compound, space group, case, functional, remark, result
Sc4PtPd2Zn, No. 166, -, HSE06, -, lowest Γ-point phonon frequency excluding acoustic modes (imaginary reported as negative) 56.20 cm^-1
La2AgSi, No. 225, -, PET-OMAD-S (machine-learned potential), -, lowest Γ-point phonon frequency excluding acoustic modes (imaginary reported as negative) 83.98 cm^-1
Sn6H12N3OP, No. 160, -, MACE-MPA-0+D3(BJ) (machine-learned potential), -, lowest Γ-point phonon frequency excluding acoustic modes (imaginary reported as negative) 25.90 cm^-1
BaBiPO6, No. 149, -, PBEsol, -, lowest Γ-point phonon frequency excluding acoustic modes (imaginary reported as negative) 93.25 cm^-1; mean electronic dielectric constant ε_∞ 4.472; directionally averaged long-wavelength refractive index 2.115
La2Ni4GaAl3, No. 115, -, HSE06, -, lowest Γ-point phonon frequency excluding acoustic modes (imaginary reported as negative) -29.25 cm^-1
BaMoS3, No. 221, -, PBEsol, -, lowest Γ-point phonon frequency excluding acoustic modes (imaginary reported as negative) 62.54 cm^-1
Co2PtPd, P4/mmm, -, SevenNet-l3i5 (machine-learned potential), -, lowest Γ-point phonon frequency excluding acoustic modes (imaginary reported as negative) 52.32 cm^-1
C3H12GaN, No. 160, at 6 GPa, PET-MAD-S 1.6+D3(BJ) (machine-learned potential), -, lowest Γ-point phonon frequency excluding acoustic modes (imaginary reported as negative) -235.0 cm^-1
Pt3AgCd2, No. 123, -, PET-OMAD-S (machine-learned potential), -, lowest Γ-point phonon frequency excluding acoustic modes (imaginary reported as negative) 57.93 cm^-1
LaPdO4, No. 2, -, PET-OMat-S (machine-learned potential), -, lowest Γ-point phonon frequency excluding acoustic modes (imaginary reported as negative) 40.68 cm^-1
Mn2Fe3Pt5, P4/mmm, -, r2SCAN, not the ground state, lowest Γ-point phonon frequency excluding acoustic modes (imaginary reported as negative) 43.00 cm^-1
Li4ZnP2, No. 166, -, MACE-MPA-0 (machine-learned potential), -, lowest Γ-point phonon frequency excluding acoustic modes (imaginary reported as negative) 57.84 cm^-1
NbFe2Al, No. 123, -, PET-OMat-S (machine-learned potential), -, lowest Γ-point phonon frequency excluding acoustic modes (imaginary reported as negative) 159.4 cm^-1
Ni2CdZn2Se5, No. 119, -, PET-OMat-S (machine-learned potential), -, lowest Γ-point phonon frequency excluding acoustic modes (imaginary reported as negative) 36.66 cm^-1
W2Fe6SiGe3, No. 107, -, MACE-MPA-0 (machine-learned potential), -, lowest Γ-point phonon frequency excluding acoustic modes (imaginary reported as negative) 71.23 cm^-1
BaAuAgGe2, No. 119, -, SevenNet-0 (machine-learned potential), -, lowest Γ-point phonon frequency excluding acoustic modes (imaginary reported as negative) -27.01 cm^-1
C22H12N2O2S, No. 2, at 1 GPa, r2SCAN+D3(BJ), -, lowest Γ-point phonon frequency excluding acoustic modes (imaginary reported as negative) 42.22 cm^-1
TiWV2C4, No. 12, -, PBEsol, -, lowest Γ-point phonon frequency excluding acoustic modes (imaginary reported as negative) 85.38 cm^-1
Ba5Mg, No. 65, -, PET-OMat-S (machine-learned potential), -, lowest Γ-point phonon frequency excluding acoustic modes (imaginary reported as negative) 15.47 cm^-1
MgIn2SnO6, No. 187, -, MACE-MPA-0 (machine-learned potential), -, lowest Γ-point phonon frequency excluding acoustic modes (imaginary reported as negative) -26.90 cm^-1
ZrV5, No. 65, -, MACE-MPA-0 (machine-learned potential), -, lowest Γ-point phonon frequency excluding acoustic modes (imaginary reported as negative) 88.54 cm^-1
Ti2RuC, P63/mmc, -, PET-OMat-S (machine-learned potential), -, lowest Γ-point phonon frequency excluding acoustic modes (imaginary reported as negative) 46.27 cm^-1
TiCo2Sn, P4/mmm, -, MACE-MPA-0 (machine-learned potential), -, lowest Γ-point phonon frequency excluding acoustic modes (imaginary reported as negative) 126.6 cm^-1
MgZnSSe, No. 160, -, PET-MAD-S 1.6 (machine-learned potential), -, lowest Γ-point phonon frequency excluding acoustic modes (imaginary reported as negative) 75.34 cm^-1
La3RhSe2, I4/mmm, -, PBEsol, -, lowest Γ-point phonon frequency excluding acoustic modes (imaginary reported as negative) 53.18 cm^-1
CsSnSb, P63mc, -, PBEsol, -, lowest Γ-point phonon frequency excluding acoustic modes (imaginary reported as negative) 32.26 cm^-1
ScIn3Se4Te2, No. 8, -, PET-OMat-S+D3(BJ) (machine-learned potential), -, lowest Γ-point phonon frequency excluding acoustic modes (imaginary reported as negative) 25.99 cm^-1
Pd12Sn3Sb, No. 42, -, PET-MAD-S 1.6 (machine-learned potential), -, lowest Γ-point phonon frequency excluding acoustic modes (imaginary reported as negative) 44.10 cm^-1
ordered SrMg0.5Cd1.5, No. 8, -, PBEsol, -, lowest Γ-point phonon frequency excluding acoustic modes (imaginary reported as negative) 63.07 cm^-1
C2H3P, Cmc21, at 4.5 GPa, PBEsol+D3(BJ), -, lowest Γ-point phonon frequency excluding acoustic modes (imaginary reported as negative) 117.2 cm^-1
Cu2HgSiS2Se2, No. 42, -, r2SCAN, -, lowest Γ-point phonon frequency excluding acoustic modes (imaginary reported as negative) 30.78 cm^-1
C3H6N8O, No. 14, at 1 GPa, r2SCAN+D3(BJ), -, lowest Γ-point phonon frequency excluding acoustic modes (imaginary reported as negative) 55.95 cm^-1